Crystal & Space group & Case & Method & Result \\
\hline
half-Heusler TbPtBi & - & cell parameters taken from TbPtSb & PBEsol & net moment 1.99 μB per atom \\
Cs2SrCdSb2 & P-4m2 & - & PET-OMAD-S (machine-learned potential) & energy of formation -0.63 eV per atom \\